Computed values

Formula; Symmetry; System; Theory; Summed spin population Σρ(Al) [electrons]; Summed spin population Σρ(C) [electrons]; Summed spin population Σρ(N) [electrons]; Summed spin population Σρ(O) [electrons]
α-Al2O3; R-3c; C on O's site next to N on O's site, charge 0, spin 1/2, about C1 symmetry; r²SCAN on HSE06 geometries; 0.13; 0.62; 0.08; 0.16